Calculated properties

Formula  Space group  System  Method  Remark  Result
AgCu9  P4/m  -  r²SCAN  -  lattice constant a 5.777 Å; lattice constant c 3.609 Å
intermetallic MnCoNi₂  P4/mmm  -  PET-OMat-S (machine-learned potential)  -  shear modulus (Hill average) 83.66 GPa; Young's modulus (Hill average) 213.0 GPa; elastic constant C11 198.2 GPa; elastic constant C12 133.9 GPa; elastic constant C13 123.5 GPa; elastic constant C33 255.5 GPa
PbSn₂S₂Se  Cmc2₁  (100) surface plane, d_slab = 11.3 Å  PBEsol  -  electron affinity 3.72 eV
Fr₂MoCl₆ (francium molybdenum chloride)  Fm-3m  neutral francium vacancy (V_Fr), 36-atom supercell  r²SCAN+D3(BJ)  doubtful: the cells may differ in a second way, such as a distortion that only some of them made, so their differences needn't come from the stated change  density of states within about 0.4 eV of the Fermi level 0.357 states/eV per atom
intermetallic VCo₃  -  slab cut parallel to the (0001) plane, approximately 14 Å thick, with Ni on the outermost Co sites  optB88-vdW  -  density of states within about 0.2 eV of the Fermi level 0.917 states/eV per atom
PbSnRu₂O₆ (lead tin ruthenium oxide)  R3  neutral ruthenium vacancy (V_Ru) (site 1 of 2), 30-atom supercell  PBEsol  -  density of states within about 0.4 eV of the Fermi level 0.563 states/eV per atom; spin polarisation near the Fermi level -11.42 %; net spin moment of the cell 3.875 μB; largest spin moment on one atom 0.861 μB
intermetallic TiTa  P4/nmm  (100) surface plane, d_slab = 14.7 Å  PBEsol  -  surface energy 2.20 J/m2
Fe₃Ge₂ (iron germanide)  R-3m  -  vdW-DF-cx  -  density of states within about 0.2 eV of the Fermi level 0.663 states/eV per atom; spin polarisation near the Fermi level -53.89 %; largest spin moment on one atom 1.704 μB
In₂HfCl₂Br₄  C2/m  -  HISS  -  calculated smallest direct gap 4.053 eV
BaSr₂TaN₃ (barium strontium tantalum nitride)  Amm2  -  PET-MAD-S 1.6+D3(BJ) (machine-learned potential)  -  bulk modulus 72 GPa
CuSnSb₂ (copper tin antimonide)  I-42d  (110) surface plane, d_slab = 10.9 Å  HSE06  -  calculated band gap 0.00 eV
In4GaAsSb4  Imm2  (100) surface, 9.0 Å film  PBEsol  -  electron affinity 4.06 eV
Cd₂SPo  I-42d  (110) surface plane, d_slab = 8.9 Å  HSE06  -  calculated band gap 1.86 eV
In4Al2N5As  Cm  Si substituting for Al (4-fold site), 1 in 6  r²SCAN+SOC  -  density of states within about 0.4 eV of the Fermi level 0.098 states/eV per atom
BaMg₂MnSe₄ (barium magnesium manganese selenide)  Cmcm  neutral magnesium vacancy (V_Mg), 32-site supercell, all Δμ = 0 relative to the elemental phases  PBEsol  doubtful: it relaxed to a cell whose proportions differ from the given one's by over 8%  defect formation energy 3.26 eV
Mn8Ga3Ge  Amm2  -  optPBE-vdW  -  net moment 1.95 μB/atom